First-principles data

AlInCu2Se4 (space group I-4) / vdW-DF3-opt2 / volume: 23 A^3/atom
RbAu2PS4 (space group I222), on the lattice of RbAu2PSe4 / PBEsol (remark: without LO-TO splitting) / highest Γ-point phonon frequency: 485 cm^-1
Be4NaAs3 (space group R-3m) / HSE06 (remark: doubtful: it includes the strain energy of another functional's geometry) / E_f: -0.3 eV per atom
Au2CuLa4Ge (space group Pmm2) / TM (remark: doubtful: it includes the strain energy of another functional's geometry) / ΔH_mix relative to La4Au3Ge (Pmm2) and La4Cu3Ge (Pmm2): 6.217 meV per atom
Ca2SeH2 (space group I4/mmm) / PBEsol / static k value: 14
RbCd4P2As (space group R-3m) / HSE06 / E_f: -0.3 eV per atom
Al2In2PAs3 (space group P3m1), +2.4% biaxial strain in the (10-10) plane, other dimensions held / TASK / calculated E_gap: 1.5 eV
Na3Ag2F4Br (space group Cm) / r2SCAN / maximum zone-centre vibrational frequency of the computational cell: 320.0 cm^-1
lithium manganese dioxide (space group P2/c) / PBEsol / magnetic moment per atom: 0.0 μB/atom
BTeF (space group P3m1) / LDA (remark: doubtful: it includes the strain energy of another functional's geometry) / E_f: -1.1 eV per atom
Ti6CdLi2C3 (space group Cm) / GAM / volume: 15 A^3/atom
Zn3BeTe4 (space group P-43m) / r2SCAN / softest optical mode frequency at q = 0 (negative if unstable): 59.98 cm^-1 / average electronic part of the relative permittivity: 7.587 / n_avg (long-wavelength limit, mean over directions): 2.755 / birefringence Δn (n_e − n_o): 0.000
Fe2BaC2 (space group I4/mmm) / AM05 / D(E) averaged from about 0.2 eV below to about 0.2 eV above E_F: 0.649 states/eV per atom
In3Sc2Y (space group P4/mmm) / HSE06 / calculated E_gap: 0.0 eV
BiSbO3 (space group Pna21) / MACE-MPA-0 (machine-learned potential) / E_f: -1.4 eV per atom
Ba4Pt (space group P2/m) / r2SCAN / softest optical mode frequency at q = 0 (negative if unstable): 18.61 cm^-1
AgCu2Au (space group Pmmm) / PBEsol / volume: 14 A^3/atom
InGeSb (space group P213) / TPSS (remark: doubtful: it includes the strain energy of another functional's geometry) / E_f: 0.2 eV per atom
Al2Sc2AsS3 (space group Imm2) / HSE12 / volume: 18 A^3/atom
TiMoPtAl5 (space group Pmm2) / r2SCAN+rVV10 / E_f: -0.5 eV per atom
Zn2Au8ScHf (space group P-1) / PET-OMat-S (machine-learned potential) / aggregate shear-wave velocity V_S: 1.456 km s⁻¹ / elastic Debye temperature θ_D: 187.1 K
PbVO2 (space group R-3m), +2% uniaxial strain along [11-20] / BEEF-vdW / magnetic moment per atom: 0.4 μB/atom
hexagonal Gd2O3 (space group P-3m1), +3.38% shear strain between [1-100] and [0001] / r2SCAN / largest local spin magnetic moment μ_spin: 6.906 μ_B / strain energy per atom: 4.104 meV per atom / shear stress σ_s: 2.747 GPa
ordered Ga0.875Al0.125 (space group Fm-3m) / r2SCAN / volume: 18 A^3/atom